DFT results

gas-phase reaction HfCl3(NHMe) → HfHCl3 + HN=CH2 / ωB97M-V//PBE0-D3(BJ) (remark: not checked against measurements) / reaction enthalpy at 298 K: 233.1 kJ mol⁻¹ / ΔG_rxn at 298 K and 1 bar: 188 kJ mol⁻¹ / ΔG_rxn at 500 K and 1 bar: 156 kJ mol⁻¹ / ΔG_rxn at 700 K and 1 bar: 124 kJ mol⁻¹
In₂O₃ with an amorphous structure, O atom (bonded to 4 In; 3.39 Å from the defect) at interstitial H (charge -1; as H on metal; nearest metals In at 1.8 Å, In at 2.0 Å, In at 2.5 Å, In at 3.3 Å and In at 3.7 Å) / LAK on r2SCAN geometries (remark: such values missed their lab check; a learned potential made the glass; usually not the lowest form at this charge) / ¹⁷O quadrupole coupling C_Q (eQV_zz/h): 3.39 MHz
gas-phase protolysis CoCp2 + N2H4 → Co(NH2NH)Cp + CpH / PW6B95-D3(BJ)//ωB97X-D3(BJ) (remark: the same calculation in ωB97M-V missed its lab check on transition metals' reaction enthalpies) / enthalpy of reaction at 298 K: 102.5 kJ mol⁻¹
an adlayer of atomic P on Si-terminated MnP-type RhSi(011) (axes b < a < c), 1.58 nm² cell / RPBE//rev-vdW-DF2 (remark: not checked against measurements; at best metastable in rev-vdW-DF2; lies above a mixture of thinner and denser layers in rev-vdW-DF2) / ΔEf per adsorbate at 15.8 nm^-2 vs. PH₃(g) and H₂(g), mean: -0.03 eV
interstitial H in amorphous In-Ga-Zn oxide (In:Ga:Zn = 4:2:3) / HSE06 (relaxed in HSE06) (remark: a learned potential made the glass; not checked against measurements) / std. dev. over sites of the lowest single-hop barrier for the proton to move to another O, charge +1: 0.28 eV
CH₃NH₂/W(110) adsorption system / r2SCAN+rVV10//rev-vdW-DF2 (remark: the same calculation in rev-vdW-DF2 missed its lab check) / adsorption energy E_ads (negative = bound): -1.53 eV / formation energy relative to CH₄(g), NH₃(g) and H₂(g): -0.39 eV
boron nitride (BN) (F-43m, cubic), vacancy on the boron sublattice adjacent to a carbon-on-nitrogen substitution, in its lowest form at each charge / DFT-HSE06 (remark: not checked against measurements) / defect relaxation volume in charge state -1 at EF = E_VBM: 2.6 Å^3 / relaxation volume ΔV_rel of the -1 charge state, Fermi energy at the conduction band edge: 2.1 Å^3 / lower bound over defect orientations of the formation energy change per unit tensile biaxial strain in the (001) plane, charge -1, Fermi level at VBM: -151 meV/% / maximum dE_f/dε over defect orientations for biaxial tensile strain in the (001) plane, q = -1, EF at the VBM: -77 meV/% / minimum ∂E_form/∂ε over orientations, uniaxial tension along [110] with lateral relaxation, charge state -1, Fermi level at Ev: -143 meV/% / maximum strain derivative of the defect formation energy over orientations, uniaxial tension along [110], charge state -1, Fermi level at the VBM: 0 meV/%
the gas-phase dissociation LiF⁻ → Li + F⁻ / ωB97M-V//ωB97X-D3(BJ) (remark: not checked against measurements) / D(0 K): 2.76 eV